First-principles data

[DFT-r2SCAN] Fe_In with added H near the a-HfO₂/a-In₂O₃ interface, 3.0 Å into the amorphous In2O3 from interface 1 (remark: one site in one model; includes a wider rearrangement of the stack; not checked against measurements): passivation reaction energy (negative if exothermic) exchanging atoms with H2 molecules (Fermi level at mid-gap of amorphous In2O3) = -2.03 eV
[DFT-HSE06] an O vacancy with added 2 H near the interface of HfO2/SiO2 on Si0.75Ge0.25(001) strained to Si, 1.3 Å into the amorphous SiO2 from interface 1, the upper (001) face of Si0.75Ge0.25 against SiO2 (remark: one site in one model; not checked against measurements): passivation reaction energy (negative if exothermic) exchanging atoms with H2 molecules (Fermi level at mid-gap of Si0.75Ge0.25) = -1.41 eV
[HISS] C_O with added H near the a-Al₂O₃/a-InGaZnO₄ interface, 6.9 Å into the amorphous InGaZnO4 from interface 1 (remark: one site in one model; includes a wider rearrangement of the stack; an unsure charge correction; the passivant doesn't stay bonded at the defect; its depth differs with its charge; not checked against measurements): passivation reaction energy (negative if exothermic) exchanging atoms with H2 molecules (Fermi level at mid-gap of amorphous InGaZnO4) = -2.01 eV
[HISS] C on N's site with added H near the interface of pseudomorphic Al0.25Ga0.75N on GaN(0001), 4.2 Å into the GaN from interface 1, the Ga face, (0001), of GaN against Al0.25Ga0.75N (remark: one site in one model; not checked against measurements): passivation reaction energy (negative if exothermic) exchanging atoms with H2 molecules (Fermi level at mid-gap of GaN) = -0.27 eV
[DFT-r2SCAN] Ti_Ga with added H near the a-HfO₂/a-InGaZnO₄ interface, 2.9 Å into the amorphous InGaZnO4 from interface 1 (remark: one site in one model; not checked against measurements): passivation reaction energy (negative if exothermic) exchanging atoms with H2 molecules (Fermi level at mid-gap of amorphous InGaZnO4) = -1.21 eV
[HISS] Si vacancy with added 3 H near the interface of pseudomorphic Si0.75Ge0.25 on Si(001), 3.4 Å into the Si from interface 1 (remark: one site in one model; a nearby site is lower; a lower state of another sort isn't counted; not checked against measurements): passivation reaction energy (negative if exothermic) exchanging atoms with H2 molecules (Fermi level at mid-gap of Si0.75Ge0.25) = -3.03 eV
[DFT-r2SCAN] complex of one oxygen vacancy and 2 hydrogen atoms near the a-HfO₂/a-InGa₃Zn₂O₈ interface, 0.7 Å into the amorphous InGa3Zn2O8 from interface 1 (remark: one site in one model; a nearby site is lower; a lower state of another sort isn't counted; a lower structure may be missing; the passivant doesn't stay bonded at the defect; includes a wider rearrangement of the stack; not checked against measurements): passivation reaction energy (negative if exothermic) exchanging atoms with H2 molecules (Fermi level at mid-gap of amorphous InGa3Zn2O8) = -2.55 eV
[HSE06+D3(BJ)] V_S–2H complex near the a-SiO₂/monolayer MoS₂ interface, 1.5 Å into the monolayer MoS2 from interface 1 (remark: one site in one model; not checked against measurements): passivation reaction energy (negative if exothermic) exchanging atoms with H2 molecules (Fermi level at mid-gap of monolayer MoS2) = -0.55 eV
[DFT-HSE06] H-decorated V_O near the interface between the (100) face of orthorhombic Hf₀.₅Zr₀.₅O₂ and amorphous SiO₂, 0.3 Å into the orthorhombic Hf0.5Zr0.5O2 from interface 2 (remark: one site in one model; the defect moves or rebonds away from this site; the passivant doesn't stay bonded at the defect; a nearby site is lower; a lower state of another sort isn't counted; includes a wider rearrangement of the stack; its depth differs with its charge; not checked against measurements): passivation reaction energy (negative if exothermic) exchanging atoms with H2 molecules (Fermi level at mid-gap of orthorhombic Hf0.5Zr0.5O2) = 0.25 eV
[DFT-HSE06] H-decorated O vacancy near the interface of amorphous HfO₂ on amorphous SiO₂, 1.5 Å into the amorphous SiO2 from interface 1 (remark: one site in one model; not checked against measurements): passivation reaction energy (negative if exothermic) exchanging atoms with H2 molecules (Fermi level at mid-gap of amorphous HfO2) = -0.64 eV
[DFT-HSE06] C-site P complexed with H in the vicinity of the interface between SiO₂ and basal-plane 4H-SiC, 3.8 Å into the 4H-SiC from interface 1, the Si face, (0001), of 4H-SiC against SiO2 (remark: one site in one model; the passivant doesn't stay bonded at the defect; not checked against measurements): passivation reaction energy (negative if exothermic) exchanging atoms with H2 molecules (Fermi level at mid-gap of 4H-SiC) = 1.98 eV
[DFT-r2SCAN] an N dangling bond (backed by three Ga) with added H near the interface of Si3N4 on the polar faces of GaN, 1.0 Å into the GaN from interface 2, the N face, (000-1), of GaN against Si3N4 (remark: one site in one model; a lower structure may be missing; not checked against measurements): passivation reaction energy (negative if exothermic) exchanging atoms with H2 molecules (Fermi level at mid-gap of GaN) = -2.09 eV
[DFT-HSE06] •N≡Ga3 dangling bond with an added H, near the interface of HfO₂ on GaN(0001), 1.3 Å into the GaN from interface 2, the N face, (000-1), of GaN against HfO2 (remark: one site in one model; a lower structure may be missing; not checked against measurements): passivation reaction energy (negative if exothermic) exchanging atoms with H2 molecules (Fermi level at mid-gap of GaN) = -1.87 eV
[HISS] C on O's site with added H near the interface of amorphous HfO2 on amorphous InGaZn4O7, 6.2 Å into the amorphous InGaZn4O7 from interface 1 (remark: one site in one model; includes a wider rearrangement of the stack; an unsure charge correction; not checked against measurements): passivation reaction energy (negative if exothermic) exchanging atoms with H2 molecules (Fermi level at mid-gap of amorphous InGaZn4O7) = -1.77 eV
[DFT-r2SCAN] B_Si–H complex near the Si(001)/HfO₂ interface, 0.0 Å into the amorphous HfO2 from interface 1, the upper (001) face of Si against HfO2 (remark: one site in one model; the passivant doesn't stay bonded at the defect; not checked against measurements): passivation reaction energy (negative if exothermic) exchanging atoms with H2 molecules (Fermi level at mid-gap of Si) = -0.61 eV
[DFT-HSE06] H-decorated O vacancy near the interface of amorphous HfO₂ on amorphous Al₂O₃, 0.1 Å into the amorphous Al2O3 from interface 1 (remark: one site in one model; the defect moves or rebonds away from this site; a lower structure may be missing; the passivant doesn't stay bonded at the defect; its depth differs with its charge; not checked against measurements): passivation reaction energy (negative if exothermic) exchanging atoms with H2 molecules (Fermi level at mid-gap of amorphous HfO2) = -0.22 eV
[DFT-HSE06] complex of one oxygen vacancy and 2 hydrogen atoms near the a-ZrO₂/a-Al₂O₃ interface, 0.1 Å into the amorphous Al2O3 from interface 1 (remark: one site in one model; includes a wider rearrangement of the stack; a lower structure may be missing; the passivant doesn't stay bonded at the defect; not checked against measurements): passivation reaction energy (negative if exothermic) exchanging atoms with H2 molecules (Fermi level at mid-gap of amorphous ZrO2) = -1.23 eV
[DFT-HSE06] V_O+H near the interface of the HfO₂/SiO₂/Si(001) stack (model 2), 0.0 Å into the Si from interface 1, the upper (001) face of Si against SiO2 (remark: one site in one model; not checked against measurements): passivation reaction energy (negative if exothermic) exchanging atoms with H2 molecules (Fermi level at mid-gap of Si) = 0.54 eV
[DFT-HSE06] near-interface V_O–H defect in the Al₂O₃/GaN(0001) stack, 1.1 Å into the amorphous Al2O3 from interface 2, the N face, (000-1), of GaN against Al2O3 (remark: one site in one model; the defect moves or rebonds away from this site; a lower structure may be missing; the passivant doesn't stay bonded at the defect; its depth differs with its charge; not checked against measurements): passivation reaction energy (negative if exothermic) exchanging atoms with H2 molecules (Fermi level at mid-gap of GaN) = 0.59 eV
[DFT-HSE06] Ge on Ga's site with added H near the interface of Al2O3 on cation-terminated In0.5Ga0.5As(001), 3.6 Å into the In0.5Ga0.5As from interface 1, the upper cation-terminated (001) face of In0.5Ga0.5As against Al2O3 (remark: one site in one model; the passivant doesn't stay bonded at the defect; includes a wider rearrangement of the stack; not checked against measurements): passivation reaction energy (negative if exothermic) exchanging atoms with H2 molecules (Fermi level at mid-gap of In0.5Ga0.5As) = 0.64 eV